Calculated properties

| Crystal | Space group | Case | Functional | Strain perpendicular to the (0001) plane [%] |
|---|---|---|---|---|
| Si₂CGe | P3m1, no. 156 | under biaxial strain of +1% in the (0001) plane | DFT-PBEsol | -0.374 |
| LiGaGe | P63mc | -1% biaxial strain in the (0001) plane | DFT-PBEsol | 0.400 |